First-principles data

tetragonal ordered BeTe$_{0.5}$Se$_{0.5}$ (No. 122)
functional: r2SCAN meta-GGA
field gradient Vzz (Se): 1.69 ×10²¹ V/m²
field gradient's asymmetry (Se): 0.00

orthorhombic ordered Rb$_{1.5}$Na$_{0.5}$S (No. 72)
functional: r2SCAN+rVV10
field gradient Vzz (Na): -0.154 ×10²¹ V/m²
field gradient's asymmetry (Na): 0.42
quadrupole coupling size (Na): 0.387 MHz
highest NQR line (Na): 0.199 MHz
field gradient Vzz (S): 1.71 ×10²¹ V/m²
field gradient's asymmetry (S): 0.85

monoclinic BiTe$_5$Y$_5$ (No. 12)
functional: r2SCAN+rVV10
field gradient Vzz (Bi): 4.32 ×10²¹ V/m²
field gradient's asymmetry (Bi): 0.12
quadrupole coupling size (Bi): 44.0 MHz
highest NQR line (Bi): 7.33 MHz

Rb2Mo3O10 (C2/c)
functional: r2SCAN meta-GGA
field gradient Vzz (Rb): 2.97 ×10²¹ V/m²
field gradient's asymmetry (Rb): 0.81
quadrupole coupling size (Rb): 9.59 MHz
highest NQR line (Rb): 5.30 MHz